[CCSD(T)//ωB97X-D3(BJ)] gas-phase dissociative ionization e⁻ + CuCl(py) → Cu(py)⁺ + Cl + 2 e⁻, py: pyridine (remark: not checked against measurements): 0 K thermochemical threshold energy = 10.50 eV
[PBE0-D3(BJ)//ωB97X-D3(BJ)] gas-phase dissociative ionization e⁻ + S(OH)(OtBu) → S(OtBu)⁺ (as loosely held pieces) + OH + 2 e⁻ (remark: not checked against measurements): 0 K thermochemical threshold energy = 10.81 eV
[B2GP-PLYP-D3(BJ)//ωB97X-D3(BJ)] gas-phase ion-pair formation e⁻ + ScCp2(SiH3) → ScCp(SiH3)⁺ + Cp⁻ + e⁻ (remark: not checked against measurements): 0 K thermochemical threshold energy = 8.85 eV
[r²SCAN-D4//ωB97X-D3(BJ)] gas-phase ion-pair formation e⁻ + Co(CO)(NO)(PMe3) → Co(CO)(PMe3)⁺ + NO⁻ + e⁻ (remark: not checked against measurements): 0 K thermochemical threshold energy = 8.15 eV